Crystal  Space group  Theory  net magnetization [Bohr magnetons per atom]
CsVF3  R-3m  HSE06  0.00
Lu6Co6Ni16Al  Fm-3m, No. 225  PBEsol  0.36
BaReO3Cl3  Pmn21, No. 31  r2SCAN+rVV10  0.00
LuAgSe2  P212121, No. 19  r2SCAN+D4  0.00
NaMgMn(PO4)2  Cm, No. 8  r2SCAN+U  0.00
Al3BC2  P-3m1, No. 164  HSE06  0.00
Os2Al3  I4/mmm  PBE  0.00
ScHf3N5  Cm, No. 8  r2SCAN+rVV10  0.00
Sr2Ir2CuSi3  Amm2  r²SCAN  0.00
Cs3PSe3  P213  r2SCAN+rVV10  0.00
KGdF4  P4/mmm, No. 123  r²SCAN  1.17
TlFeBr3  Pnma, No. 62  r2SCAN+rVV10  0.00